DFT results

Calculations on cubic MgIrCuIn [No. 216] with r2SCAN yield an average Bader volume of Mg of 5.3 Å3, an average Bader volume of Ir of 26.2 Å3, an average Bader volume of Cu of 15.2 Å3 and an average Bader volume of In of 16.4 Å3.
With r2SCAN+rVV10, we obtain for orthorhombic BaCa$_2$MgSe$_4$ [No. 63] an average Bader volume of Ba of 28.0 Å3, an average Bader volume of Ca of 14.0 Å3, an average Bader volume of Mg of 6.2 Å3 and an average Bader volume of Se of 40.1 Å3.
With r2SCAN, we obtain for Ti3PtBe8 [R3m] an average Bader volume of Ti of 10.7 Å3, an average Bader volume of Pt of 27.2 Å3 and an average Bader volume of Be of 7.9 Å3.
Calculations on tetragonal FePd$_9$Ga$_2$ [No. 123] with r2SCAN yield an average Bader volume of Fe of 10.7 Å3, an average Bader volume of Pd of 15.6 Å3 and an average Bader volume of Ga of 12.0 Å3.
Calculations on tetragonal Ti$_5$MoPd$_4$ [No. 123] with r2SCAN yield an average Bader volume of Ti of 10.5 Å3, an average Bader volume of Mo of 21.1 Å3 and an average Bader volume of Pd of 20.8 Å3.
With r2SCAN, we obtain for tetragonal La$_3$Hf$_2$N$_6$ [No. 139] an average Bader volume of La of 19.8 Å3, an average Bader volume of Hf of 11.4 Å3 and an average Bader volume of N of 15.7 Å3.
With r2SCAN, we obtain for hexagonal RbZn$_3$F$_9$ [No. 191] an average Bader volume of Rb of 27.8 Å3, an average Bader volume of Zn of 7.4 Å3 and an average Bader volume of F of 14.4 Å3.
With r2SCAN+rVV10, we obtain for coronene (C$_{24}$H$_{12}$) an average Bader volume of C of 10.4 Å3 and an average Bader volume of H of 7.1 Å3.
Calculations on hexagonal Y$_6$RhAs$_2$ [No. 189] with r2SCAN+rVV10 yield an average Bader volume of Y of 19.3 Å3, an average Bader volume of Rh of 37.9 Å3 and an average Bader volume of As of 34.8 Å3.
Calculations on monoclinic La$_2$Mg$_3$Sn$_2$ [No. 12] with r2SCAN yield an average Bader volume of La of 27.8 Å3, an average Bader volume of Mg of 12.1 Å3 and an average Bader volume of Sn of 47.8 Å3.
Calculations on orthorhombic Hf$_2$ZrFeCu$_2$Al$_3$ [No. 38] with r2SCAN yield an average Bader volume of Hf of 15.1 Å3, an average Bader volume of Zr of 14.9 Å3, an average Bader volume of Fe of 24.7 Å3, an average Bader volume of Cu of 22.0 Å3 and an average Bader volume of Al of 10.5 Å3.
With r2SCAN+U, we obtain for rhombohedral CrV$_3$(PO$_4$)$_6$ [No. 146] an average Bader volume of Cr of 7.5 Å3, an average Bader volume of V of 6.1 Å3, an average Bader volume of P of 2.8 Å3 and an average Bader volume of O of 15.4 Å3.
With r2SCAN+rVV10, we obtain for rhombohedral Cs$_8$Au$_3$Br$_4$F [No. 166] an average Bader volume of Cs of 40.0 Å3, an average Bader volume of Au of 48.6 Å3, an average Bader volume of Br of 48.2 Å3 and an average Bader volume of F of 23.5 Å3.
With r2SCAN+rVV10, we obtain for Pb5Cu2Cl12 [C2/m] an average Bader volume of Pb of 24.4 Å3, an average Bader volume of Cu of 13.2 Å3 and an average Bader volume of Cl of 30.0 Å3.
Calculations on tetragonal La$_2$Au$_4$InGe$_3$ [No. 115] with r2SCAN yield an average Bader volume of La of 22.7 Å3, an average Bader volume of Au of 24.2 Å3, an average Bader volume of In of 19.9 Å3 and an average Bader volume of Ge of 18.5 Å3.
Calculations on PdSb2O6 [P321] with r2SCAN yield an average Bader volume of Pd of 13.3 Å3, an average Bader volume of Sb of 9.3 Å3 and an average Bader volume of O of 12.0 Å3.
With r2SCAN, we obtain for YPt3Zn2 [P63/mmc] an average Bader volume of Y of 13.9 Å3, an average Bader volume of Pt of 21.2 Å3 and an average Bader volume of Zn of 12.0 Å3.
Calculations on BaCa2Mg2 [P4/mbm] with r2SCAN yield an average Bader volume of Ba of 37.1 Å3, an average Bader volume of Ca of 20.2 Å3 and an average Bader volume of Mg of 52.5 Å3.
Calculations on monoclinic Rh$_2$SnAs [No. 14] with r2SCAN yield an average Bader volume of Rh of 17.0 Å3, an average Bader volume of Sn of 17.9 Å3 and an average Bader volume of As of 15.6 Å3.
Calculations on orthorhombic MgIn$_4$Bi$_2$ [No. 65] with r2SCAN+rVV10 yield an average Bader volume of Mg of 8.2 Å3, an average Bader volume of In of 27.5 Å3 and an average Bader volume of Bi of 38.9 Å3.
Calculations on Mg3Ga9Al2 [Immm] with r2SCAN yield an average Bader volume of Mg of 7.3 Å3, an average Bader volume of Ga of 22.8 Å3 and an average Bader volume of Al of 13.6 Å3.
Calculations on tetragonal LaPdPtSi [No. 129] with r2SCAN yield an average Bader volume of La of 20.5 Å3, an average Bader volume of Pd of 19.2 Å3, an average Bader volume of Pt of 28.9 Å3 and an average Bader volume of Si of 13.4 Å3.
With r2SCAN, we obtain for cubic Nb$_2$VW [No. 225] an average Bader volume of Nb of 16.0 Å3, an average Bader volume of V of 12.5 Å3 and an average Bader volume of W of 21.9 Å3.
Calculations on monoclinic Se$_2$S [No. 5] with r2SCAN+rVV10 yield an average Bader volume of Se of 26.8 Å3 and an average Bader volume of S of 24.7 Å3.
Calculations on monoclinic LiBiW$_2$O$_8$ [No. 13] with r2SCAN yield an average Bader volume of Li of 3.4 Å3, an average Bader volume of Bi of 17.2 Å3, an average Bader volume of W of 9.1 Å3 and an average Bader volume of O of 14.2 Å3.
Calculations on ScAuAl2 [P4/mmm] with r2SCAN yield an average Bader volume of Sc of 10.9 Å3, an average Bader volume of Au of 27.8 Å3 and an average Bader volume of Al of 15.1 Å3.
With r2SCAN, we obtain for orthorhombic Ni$_2$CoTe$_2$ [No. 72] an average Bader volume of Ni of 12.6 Å3, an average Bader volume of Co of 11.4 Å3 and an average Bader volume of Te of 22.1 Å3.
Calculations on tetragonal Ba$_2$Au$_3$InGa$_4$ [No. 115] with r2SCAN yield an average Bader volume of Ba of 25.8 Å3, an average Bader volume of Au of 27.8 Å3, an average Bader volume of In of 23.8 Å3 and an average Bader volume of Ga of 18.7 Å3.
Calculations on C2H8Br3CdN [P21/c] with r2SCAN+rVV10 yield an average Bader volume of N of 10.4 Å3, an average Bader volume of H of 5.6 Å3, an average Bader volume of Cd of 17.0 Å3, an average Bader volume of C of 9.6 Å3 and an average Bader volume of Br of 37.1 Å3.
Calculations on Sc3Pt4In [R-3m] with r2SCAN yield an average Bader volume of Sc of 9.9 Å3, an average Bader volume of Pt of 23.8 Å3 and an average Bader volume of In of 16.7 Å3.
Calculations on trigonal RbMgUCl$_6$ [No. 163] with r2SCAN+U yield an average Bader volume of Rb of 29.6 Å3, an average Bader volume of Mg of 5.6 Å3, an average Bader volume of U of 22.1 Å3 and an average Bader volume of Cl of 35.5 Å3.
With r2SCAN, we obtain for orthorhombic YIrSi$_2$ [No. 71] an average Bader volume of Y of 14.4 Å3, an average Bader volume of Ir of 24.6 Å3 and an average Bader volume of Si of 15.9 Å3.